{"formula": "gas-phase DEA channel C₂F₅COF + e⁻ → CF₂CFO⁻ + CF₃", "case": "parent molecule: pentafluoropropionyl fluoride", "xc": "ωB97M-V//ωB97X-D3(BJ)", "remark": "not checked against measurements", "thermochemical onset at 0 K [eV]": 1.58}
{"formula": "the gas-phase ion-pair formation e⁻ + MoOF4 → MoF4⁺ + O⁻ + e⁻", "xc": "r²SCAN-D4//ωB97X-D3(BJ)", "remark": "not checked against measurements", "thermochemical onset at 0 K [eV]": 14.01}
{"formula": "the gas-phase dissociative ionization e⁻ + InHBr2 → InBr2 + H⁺ + 2 e⁻", "xc": "ωB97M-V//ωB97X-D3(BJ)", "remark": "not checked against measurements", "thermochemical onset at 0 K [eV]": 16.27}
{"formula": "the gas-phase dissociative electron attachment e⁻ + Zn(acac) → Zn + acac⁻", "case": "acac: acetylacetonato", "xc": "PBE0-D3(BJ)//ωB97X-D3(BJ)", "remark": "not checked against measurements", "thermochemical onset at 0 K [eV]": -0.98}
{"formula": "gas-phase dissociative ionization e⁻ + HfCl2(OEt) → HfCl(OEt) + Cl⁺ + 2 e⁻", "xc": "ωB97M-V//ωB97X-D3(BJ)", "remark": "not checked against measurements; the spin-orbit correction may lower a closed shell slightly too much", "thermochemical onset at 0 K [eV]": 18.01}
{"formula": "gas-phase dissociative ionization e⁻ + hmds → (CH3)2SiNSi(CH3)3 + CH3⁺ + 2 e⁻", "case": "parent molecule: bis(trimethylsilyl)aminyl radical", "xc": "CCSD(T)//ωB97X-D3(BJ)", "remark": "not checked against measurements", "thermochemical onset at 0 K [eV]": 11.33}
{"formula": "polar dissociation of an isolated WHF molecule to WH⁺ and F⁻ by electron impact", "xc": "PBE0-D3(BJ)//ωB97X-D3(BJ)", "remark": "not checked against measurements", "thermochemical onset at 0 K [eV]": 10.39}
{"formula": "the gas-phase dissociative electron attachment e⁻ + HCOF → FCO + H⁻", "xc": "PBE0-D3(BJ)//ωB97X-D3(BJ)", "remark": "not checked against measurements", "thermochemical onset at 0 K [eV]": 3.58}
{"formula": "dissociative electron attachment to gas-phase CFBrI yielding CFBr⁻ + I", "xc": "CCSD(T)//ωB97X-D3(BJ)", "remark": "not checked against measurements", "thermochemical onset at 0 K [eV]": -0.05}
{"formula": "gas-phase electron-impact dissociative ionization e + MoH(CO) → MoH⁺ + CO + 2e", "xc": "B2GP-PLYP-D3(BJ)//ωB97X-D3(BJ)", "remark": "not checked against measurements", "thermochemical onset at 0 K [eV]": 8.49}
{"formula": "gas-phase ion-pair formation e⁻ + MgH(OMe) → MgH⁺ + OCH3⁻ + e⁻", "xc": "r²SCAN-D4//ωB97X-D3(BJ)", "remark": "not checked against measurements", "thermochemical onset at 0 K [eV]": 9.57}
{"formula": "the gas-phase dissociative ionization e⁻ + Ga(NMe2) → Ga⁺ + NMe2 + 2 e⁻", "xc": "CCSD(T)//ωB97X-D3(BJ)", "remark": "not checked against measurements", "thermochemical onset at 0 K [eV]": 9.16}
{"formula": "dissociative electron attachment to gas-phase Si₂H₆ yielding Si₂H₅⁻ + H", "xc": "CCSD(T)//ωB97X-D3(BJ)", "remark": "not checked against measurements", "thermochemical onset at 0 K [eV]": 1.95}
{"formula": "the gas-phase dissociative ionization e⁻ + CrS2 → CrS⁺ + S + 2 e⁻", "xc": "CCSD(T)//ωB97X-D3(BJ)", "remark": "not checked against measurements; some of this molecule's thresholds have a large triples correction", "thermochemical onset at 0 K [eV]": 10.97}
{"formula": "the gas-phase dissociative electron attachment e⁻ + ZrCl(NMe2)2 → Zr(NMe2)2 + Cl⁻", "xc": "r²SCAN-D4//ωB97X-D3(BJ)", "remark": "not checked against measurements; a ground state's spin is unsure", "thermochemical onset at 0 K [eV]": 1.92}
{"formula": "electron-induced dipolar dissociation (DD) of an isolated Ag(PF₃) molecule into Ag⁺ and [PF₃]⁻", "xc": "ωB97M-V//ωB97X-D3(BJ)", "remark": "not checked against measurements; unsure, as CCSD(T) disagrees", "thermochemical onset at 0 K [eV]": 7.67}
{"formula": "gas-phase dissociative electron attachment e⁻ + NbO(OMe)3 → NbO(OMe)2⁻ + OCH3", "xc": "r²SCAN-D4//ωB97X-D3(BJ)", "remark": "not checked against measurements", "thermochemical onset at 0 K [eV]": 3.79}
{"formula": "gas-phase electron-impact dissociative ionization e + Ni(CO)(PH₃) → Ni(PH₃)⁺ + CO + 2e", "xc": "B2GP-PLYP-D3(BJ)//ωB97X-D3(BJ)", "remark": "not checked against measurements", "thermochemical onset at 0 K [eV]": 9.69}
{"formula": "the gas-phase dissociative ionization e⁻ + SnEtCl3 → SnEtCl2⁺ + Cl + 2 e⁻", "xc": "PBE0-D3(BJ)//ωB97X-D3(BJ)", "remark": "not checked against measurements", "thermochemical onset at 0 K [eV]": 11.34}
{"formula": "gas-phase dissociative electron attachment e⁻ + Ni(MeCp)(allyl) → Ni(MeCp)⁻ + allyl", "xc": "ωB97M-V//ωB97X-D3(BJ)", "remark": "not checked against measurements; a ground state's spin is unsure", "thermochemical onset at 0 K [eV]": 2.29}
{"formula": "gas-phase dissociative ionization e⁻ + Ta(NEt2)3 → Ta(NEt2)2 + NEt2⁺ (rearranged) + 2 e⁻", "xc": "r²SCAN-D4//ωB97X-D3(BJ)", "remark": "not checked against measurements", "thermochemical onset at 0 K [eV]": 8.66}
{"formula": "gas-phase ion-pair formation e⁻ + Ta(NtBu)(OH)2 → Ta(NtBu)(OH)⁺ + OH⁻ + e⁻", "xc": "ωB97M-V//ωB97X-D3(BJ)", "remark": "not checked against measurements", "thermochemical onset at 0 K [eV]": 10.47}
{"formula": "Br-atom loss on electron ionization of gaseous TiCl₃Br (products: TiCl₃⁺ + Br + 2 e⁻)", "xc": "ωB97M-V//ωB97X-D3(BJ)", "remark": "not checked against measurements", "thermochemical onset at 0 K [eV]": 12.02}
{"formula": "gas-phase electron-impact dissociative ionization CrH₂ + e⁻ → H⁺ + CrH + 2e⁻", "xc": "r²SCAN-D4//ωB97X-D3(BJ)", "remark": "not checked against measurements", "thermochemical onset at 0 K [eV]": 15.67}
{"formula": "gas-phase dissociative electron attachment e⁻ + nPrSH → CH3CH2CHSH⁻ + H", "case": "parent molecule: 1-propanethiol", "xc": "CCSD(T)//ωB97X-D3(BJ)", "remark": "not checked against measurements", "thermochemical onset at 0 K [eV]": 3.37}
{"formula": "the gas-phase dissociative ionization e⁻ + WH2 → WH + H⁺ + 2 e⁻", "xc": "PBE0-D3(BJ)//ωB97X-D3(BJ)", "remark": "not checked against measurements", "thermochemical onset at 0 K [eV]": 16.39}
{"formula": "gas-phase dissociative electron attachment e⁻ + nPrOH → CH3CH2CHOH + H⁻", "case": "parent molecule: 1-propanol", "xc": "B2GP-PLYP-D3(BJ)//ωB97X-D3(BJ)", "remark": "not checked against measurements", "thermochemical onset at 0 K [eV]": 3.42}
{"formula": "gas-phase electron-impact dissociative ionization MoCl₄Br + e⁻ → Cl⁺ + MoCl₃Br + 2e⁻", "xc": "B2GP-PLYP-D3(BJ)//ωB97X-D3(BJ)", "remark": "not checked against measurements", "thermochemical onset at 0 K [eV]": 14.92}
{"formula": "gas-phase dissociative electron attachment e⁻ + tBu → Me2C=CH2 + H⁻", "case": "parent molecule: tert-butyl radical", "xc": "CCSD(T)//ωB97X-D3(BJ)", "remark": "not checked against measurements", "thermochemical onset at 0 K [eV]": 0.76}
{"formula": "the gas-phase dissociative electron attachment e⁻ + Al(O2CH)2 → Al(O2CH)⁻ (rearranged) + O2CH", "xc": "ωB97M-V//ωB97X-D3(BJ)", "remark": "not checked against measurements", "thermochemical onset at 0 K [eV]": 3.75}
{"formula": "the gas-phase dissociative electron attachment e⁻ + SiMe(OH)2 → Si(OH)2 + CH3⁻", "xc": "r²SCAN-D4//ωB97X-D3(BJ)", "remark": "not checked against measurements", "thermochemical onset at 0 K [eV]": 1.96}
{"formula": "polar dissociation of an isolated GeHBr₂ molecule to GeHBr⁺ and Br⁻ by electron impact", "xc": "ωB97M-V//ωB97X-D3(BJ)", "remark": "not checked against measurements", "thermochemical onset at 0 K [eV]": 7.87}